{"compound": "β-gallium sesquioxide", "space_group": "C2/m, no. 12", "system": "N in an interstitial position, overall spin moment 1 μB when the defect charge is +4, 0 μB when it is +3", "method": "HSE06", "remark": "the same atoms are lower as another defect; from an extrapolated curve; such values missed their lab check", "relaxation energy (charge +4, from the geometry of charge +3) [eV]": 1.73, "Huang Rhys factor (charge +4, from the geometry of charge +3)": 43}
{"compound": "ZrBr3 adsorbed on Si-terminated ZrSi2(021) (axes c < a < b)", "method": "rev-vdW-DF2", "remark": "this method missed its lab check on binding energies", "harmonic free energy of adsorption at 10 Pa (200 °C) [eV]": -2.20, "harmonic free energy of adsorption at 10 Pa (300 °C) [eV]": -1.91, "harmonic free energy of adsorption at 10 Pa (400 °C) [eV]": -1.62}
{"compound": "short-circuited Mo(110)/Hf₀.₅Zr₀.₅O₂(001)/Mo(110) capacitor with a polar Pca2_1 film", "system": "8 cation planes thick, ordered alloy, bcc Mo strained to fit the film, abrupt single-domain model, polarization counted from cubic fluorite, polarized from bottom to top, with one O vacancy between cation planes 1 and 2 from the bottom, on a site that is fourfold in the bulk, one per 79 Å², neutral cell, planes counted from the interface that the polarization points away from", "method": "r2SCAN+rVV10", "remark": "not checked against measurements; the defect is spread over several sites", "mean cation Bader charge in cation plane 1 [e]": 2.38, "mean cation Bader charge in cation plane 2 [e]": 2.65, "mean cation Bader charge in cation plane 3 [e]": 2.67, "mean cation Bader charge in cation plane 4 [e]": 2.67, "mean cation Bader charge in cation plane 5 [e]": 2.67, "mean cation Bader charge in cation plane 6 [e]": 2.67}
{"compound": "monoclinic HfO2", "space_group": "P21/c", "system": "Hg on Hf's site, net spin 1 μB at charge -3 and 0 μB at charge -4, in a metastable form at charge -4", "method": "DD-r2SCAN", "remark": "one charge is never the lowest (negative U)", "mass-weighted displacement ΔQ between the charge states (-3/-4) [amu^½ Å]": 15.96, "largest displacement of an atom between the charge states (-3/-4) [Å]": 1.11}
{"compound": "a-In–Ga–Zn–O with cation ratio In:Ga:Zn = 2:1:2", "system": "O atom (bonded to 2 In and 2 Zn; 3.78 Å from the defect) at an O vacancy (charge +2; the missing O was bonded to 3 In; nearest metals In at 2.5 Å, In at 2.5 Å, In at 2.5 Å, In at 3.3 Å and Zn at 3.4 Å)", "method": "r2SCAN", "remark": "not checked against measurements; a learned potential made the glass; includes a lasting rearrangement of the glass; without the cell's charged background, about 0.2 eV higher per unit of positive charge; with the core hole its sign may differ", "initial-state O 1s binding-energy shift (relative to its element's mean in the defect-free film) [eV]": -0.10, "initial-state O 1s binding-energy shift (relative to the same atom without the defect) [eV]": 0.25}
{"compound": "Co", "space_group": "P63/mmc", "system": "Ni on Co's site at the basal ⟨a⟩ edge dislocation, Burgers vector 1/3⟨11-20⟩, line along ⟨1-100⟩, glide plane (0001), one defect per 8.7 Å of line", "method": "r2SCAN on RPBE geometries", "remark": "this method missed its lab check in other metals; only the best place tried, as it's hardly bound or is repelled; this method wrongly puts fcc cobalt below hcp", "binding energy to the dislocation (positive if they attract) [eV]": -0.01}
{"compound": "α-Al₂O₃(0001) (hydroxylated, bridging OH: 15.3 nm⁻²)", "system": "band of the O-H stretch of hydrogen-bonded OH bonded to two Al (the 2nd highest in wavenumber of 4 such; 3 modes per cell) at the reacting site before the step O-H* + O-MoF5* → (O)2MoF4* + HF (earlier: MoF6 binds at O-H and loses F as HF), computational cell 1.4 nm² in area", "method": "r2SCAN+rVV10", "remark": "such values missed their lab check in r2SCAN+rVV10; rough for a hydrogen-bonded group", "anharmonic wavenumber (Morse estimate) [cm-1]": 3572}
{"compound": "•Ga≡N3 defect near the interface of SiO₂ on polar-face GaN", "system": "0.7 Å into the GaN from interface 1, the Ga face, (0001), of GaN against SiO2, total charge 0, reaction: Ga-H + H′2 → Ga-H′ + HH′", "method": "HISS", "remark": "one path at one site in one model; an end point may not be fully relaxed; not checked against measurements", "energy of the initial state relative to the neutral passivated site alone and H2 in the gas [eV]": 0.51}
{"compound": "freestanding (1̄11)-oriented monoclinic HfO₂ (P21/c) thin film with a thickness of 6 cation layers", "system": "unpassivated, 44 Å² cell containing 2 Lu_Hf and 1 oxygen vacancy, dopants in the first cation layer at the surface", "method": "r2SCAN on r2SCAN+rVV10 geometries", "remark": "the same calculation in r2SCAN+rVV10 missed its lab check", "segregation energy from the film's middle (negative if favorable) [eV per Lu]": -0.918}
{"compound": "Si₃Ge in the P-4m2 structure with 2.08% substitution of Ge by Bi (2.5×10²⁰ cm⁻³)", "system": "neutral dopants arranged periodically in an ordered alloy, fixed undoped r2SCAN cell, without spin-orbit interaction", "method": "r2SCAN", "remark": "not checked against measurements", "energy of the conduction valley at 0.33 of the way from Γ to Z relative to the band edge (undoped host) [eV]": 0.189, "change on doping in the energy of the conduction valley at 0.33 of the way from Γ to Z relative to the band edge [eV]": 0.051}
{"compound": "gas-phase dissociative ionization e⁻ + W(CO)5(NCMe) → W(CO)4(NCMe)⁺ + CO + 2 e⁻", "system": "NCMe: acetonitrile", "method": "r2SCAN-D4//ωB97X-D3(BJ)", "remark": "not checked against measurements", "thermochemical threshold energy at 0 K [eV]": 9.30}
{"compound": "amorphous TiO2 with 4.1 OH per nm²", "system": "reaction [C5H5N]H* + HfCl4 → [C5H5N]HfCl3* + HCl at a full inhibitor layer of pyridine (bound by pyridine + H* → C5H6N*; 1.4 per nm²), less one molecule per cell,, 1.46 nm² cell, gas at 10 Pa", "method": "transition-state theory on rev-vdW-DF2//r2SCAN+rVV10", "remark": "not checked against measurements; one patch of a glass that a learned potential made; with estimated vibrations", "log10 of the net rate per site in s⁻¹, ignoring competing reactions (150 °C)": -19.3, "log10 of the net rate per site in s⁻¹, ignoring competing reactions (250 °C)": -13.1, "log10 of the net rate per site in s⁻¹, ignoring competing reactions (350 °C)": -8.9}
{"compound": "gas-phase reaction SnMe(NMe2)3 + NH3 → SnMe(NH2)(NMe2)2 + HNMe2", "method": "transition-state theory on ωB97M-V//PBE0-D3(BJ)", "remark": "not checked against measurements; the barrier from the reactants' complex may be much higher", "log10 of the rate per molecule in s⁻¹ under 100 Pa of the co-reactant (200 °C)": -3.6, "log10 of the rate per molecule in s⁻¹ under 100 Pa of the co-reactant (300 °C)": -2.5, "log10 of the rate per molecule in s⁻¹ under 100 Pa of the co-reactant (400 °C)": -1.8}
{"compound": "SiHBrI → SiHBr + I (gas phase)", "method": "CCSD(T)//ωB97X-D3(BJ)", "remark": "not checked against measurements", "bond dissociation energy at 0 K [eV]": 1.80}
{"compound": "single gas-phase pair of neutral S and Tl atoms", "system": "lowest electronic state found, relative to the separated-atom limit", "method": "scalar-relativistic Hartree-Fock", "remark": "not checked against measurements; lacks spin-orbit coupling, which matters here", "interaction energy (1 Å apart) [eV]": 150.2, "interaction energy (1.1 Å apart) [eV]": 97.56, "interaction energy (1.2 Å apart) [eV]": 64.41, "interaction energy (1.3 Å apart) [eV]": 42.69, "interaction energy (1.4 Å apart) [eV]": 28.03, "interaction energy (1.5 Å apart) [eV]": 18.01}
{"compound": "bare silicon (001) wafer surface, 2×1 reconstructed", "system": "reaction GeCl2(g) → GeCl2* (addition to dangling bonds; the Ge atom bridges the two sites) at the two atoms of one dimer (bare Ge and bare Ge), slab model with a 2.36 nm² lateral cell", "method": "RPBE//r2SCAN+rVV10", "remark": "not checked against measurements", "reaction energy (from the separated reactants to the product) [eV]": -0.37}
{"compound": "gas-phase reaction B(OiPr)3 + HF → BF(OiPr)2 + iPrOH", "method": "ωB97M(2)//PBE0-D3(BJ)", "remark": "not checked against measurements", "reaction enthalpy at 298 K [kJ/mol]": -8.6}
{"compound": "Co(EtCp) adsorbed on Si-terminated CoSi2(111)", "method": "rev-vdW-DF2", "net Bader charge on the adsorbate [e]": 0.18, "work function change on adsorption (one adsorbate per 1.12 nm²) [eV]": -1.16, "highest harmonic wavenumber of the adsorbate [cm-1]": 3146}
{"compound": "Si(NH₂)F₂-NH₂ + H2O reaction in aqueous solution (Si–N cleavage, silicon nitride cluster model)", "system": "associative pathway in pure water, 3 extra explicit H2O", "method": "PBE0-D3(BJ)/SMD//B3LYP-D4", "remark": "this method missed its lab check", "Gibbs energy of the reactant complex relative to the separated reactants (25 °C) [kJ/mol]": 17.8, "Gibbs energy of the first intermediate relative to the separated reactants (adduct, 25 °C) [kJ/mol]": 29.4, "Gibbs energy of the second intermediate relative to the separated reactants (adduct, 25 °C) [kJ/mol]": 34.5, "Gibbs energy of the third intermediate relative to the separated reactants (adduct, 25 °C) [kJ/mol]": -33.5, "Gibbs energy of the fourth transition state relative to the separated reactants (Si-N breaks, 25 °C) [kJ/mol]": -10.9, "Gibbs energy of the product complex relative to the separated reactants (25 °C) [kJ/mol]": -72.8}
{"compound": "amorphous SiO₂ with 4.1 OH/nm²", "system": "reaction O-H* + Si(nPr)Cl3 → O-SiCl3* + C3H8 (first ligand exchange), slab model with a 1.45 nm² lateral cell", "method": "transition-state theory on ωB97M-V//r2SCAN+rVV10", "remark": "r2SCAN+rVV10 missed its lab check on barriers; one patch of a glass that a learned potential made", "log10 of the rate of crossing the barrier in s⁻¹ (from the gas at 1 Torr, per free site, 100 °C)": -19.4, "log10 of the rate of crossing the barrier in s⁻¹ (from the gas at 1 Torr, per free site, 200 °C)": -15.5, "log10 of the rate of crossing the barrier in s⁻¹ (from the gas at 1 Torr, per free site, 300 °C)": -12.9, "log10 of the rate of crossing the barrier in s⁻¹ (from the gas at 1 Torr, per free site, 400 °C)": -11.1, "log10 of the rate constant of crossing the barrier in s⁻¹ (from the adsorbed state, 100 °C)": -17.2, "log10 of the rate constant of crossing the barrier in s⁻¹ (from the adsorbed state, 200 °C)": -11.0}
{"compound": "one W atom on free-standing monolayer 1H-MoSe2 with one Se vacancy in the upper face", "method": "RPBE on r2SCAN+rVV10 geometries", "remark": "the same calculation in r2SCAN+rVV10 missed its lab check", "energy relative to the free atom (at the transition state for passing through) [eV]": -0.52, "energy relative to an adatom on the pristine sheet (at the transition state for passing through) [eV]": 0.46}
{"compound": "a single Ir adatom on Ir(111) under 3% of biaxial compression", "method": "RPBE", "remark": "the same calculation in r2SCAN+rVV10 missed its lab check on metal adatoms", "adsorption energy from the free atom (negative if bound) [eV]": -4.537}
{"compound": "bare Mo(110)", "system": "reaction Mo(NtBu)2(NMe2)2 → Mo(NtBu)2(NMe2)* + NMe2* (Mo(NtBu)2(NMe2)2 = bis(tert-butylimido)bis(dimethylamido)molybdenum) at a full inhibitor layer of ethanol (bound by EtOH → C2H5O* + ½ H2; 5.9 per nm²), 1.54 nm² cell, gas at 10 Pa", "method": "transition-state theory on rev-vdW-DF2//r2SCAN+rVV10", "remark": "not checked against measurements; a product has no bond to the surface, and might desorb; an unconfirmed saddle; its electronic state is in doubt; the inhibitors move aside, over an unknown barrier; with estimated vibrations", "log10 of the net rate per site in s⁻¹, ignoring competing reactions (150 °C)": -38.0, "log10 of the net rate per site in s⁻¹, ignoring competing reactions (250 °C)": -32.2, "log10 of the net rate per site in s⁻¹, ignoring competing reactions (350 °C)": -28.3}
{"compound": "clean TiN(100) surface", "system": "reaction C4H9S* + H2 → BuSH + H* at a full inhibitor layer of butanethiol (bound by BuSH → C4H9S* + ½ H2; 5.6 per nm²), A = 1.78 nm², P = 10 Pa", "method": "transition-state theory on rev-vdW-DF2//r2SCAN+rVV10", "remark": "r2SCAN+rVV10 missed its lab check on layers' densities and losses; with estimated vibrations", "Arrhenius activation energy of desorption of the gaseous product (250 °C) [eV]": 0.64, "log10 of the rate constant of desorption of the gaseous product in s⁻¹ (250 °C)": 12.8}
{"compound": "gas-phase abstraction reaction of Cl atoms with SiHCl₃ to give SiCl₃ and HCl", "method": "r2SCAN-D4//ωB97X-D3(BJ)", "reaction enthalpy at 298 K [kJ/mol]": -63.2}
{"compound": "third transition state in the aqueous cleavage of the Si-O bond of SiF3-OGe(OH)3 (a cluster model of SiGe's oxide) by water", "system": "3 further explicit waters, in pure water, associative path; at this point: H transfer", "method": "B3LYP-D4/C-PCM", "Si-O distance (bond to the leaving group) [Å]": 1.792, "magnitude of the imaginary frequency [cm-1]": 528}
{"compound": "Be-Hf co-doped wurtzite AlN with 12.5% Be and 12.5% Hf on the cation sites", "system": "single-domain, fully relaxed Al₃₆Be₆Hf₆N₄₈ supercell, one special quasi-random structure", "method": "HSE06", "remark": "not checked against measurements", "elastic constant C11 [GPa]": 346, "elastic constant C12 [GPa]": 146, "elastic constant C13 [GPa]": 128, "elastic constant C33 [GPa]": 280, "elastic constant C44 [GPa]": 113}
{"compound": "gas-phase dissociation InCl2(OMe)⁺ → InCl2 + OCH3⁺ (rearranged)", "method": "ωB97M-V//ωB97X-D3(BJ)", "remark": "not checked against measurements", "dissociation energy at 0 K [eV]": 0.51}
{"compound": "(100) ScF₃ at the fivefold site", "system": "reaction Sc(PMe3)* + PMe3(g) → Sc(PMe3)2* at a top Sc atom (originally bonded to 5 F), periodic surface cell, 1.62 nm² in area", "method": "ωB97M-V//r2SCAN+rVV10", "remark": "not checked against measurements; a state may be metastable; includes a rearrangement of the surface", "reaction energy of the ligand's uptake [eV]": 0.77}
{"compound": "gas-phase TiCl₄ + Zn(C₂H₅)₂ ligand-exchange product complex before dissociation into Ti(C₂H₅)Cl₃ and Zn(C₂H₅)Cl", "system": "spin-zero state", "method": "ωB97X-D3(BJ)", "Cl-Zn Mayer bond order (additional bond between the two reactants)": 0.51, "total Hirshfeld charge on the first reactant's atoms [e]": -0.30}
{"compound": "Al(CH3CH(CH2)CH3)3I adsorbed on Al-terminated θ-CuAl2(001)", "method": "optB88-vdW//rev-vdW-DF2", "remark": "the same calculation in rev-vdW-DF2 missed its lab check", "formation energy (against Al(s), CH4(g), HI(g) and H2(g)) [eV]": 4.32}
{"compound": "amorphous In-Ga-Zn oxide (In:Ga:Zn = 1:3:2)", "system": "In atom (neighbours O at 2.02, 2.08 and 2.11 Å; H at 1.82 Å; nearest metal Ga at 2.96 Å; 1.82 Å from the defect) at an O vacancy holding one H (charge +1; as H on metal; the missing O was bonded to 2 In, 1 Ga and 1 Zn; nearest metals In at 2.1 Å, In at 2.2 Å, Ga at 2.2 Å, Zn at 2.6 Å and Zn at 3.6 Å)", "method": "LAK ΔSCF on r2SCAN geometries", "remark": "not checked against measurements; a learned potential made the glass; without the cell's charged background, about 0.2 eV higher per unit of positive charge", "core-level In 3d binding-energy shift (relative to its element's mean in the defect-free film) [eV]": 0.50}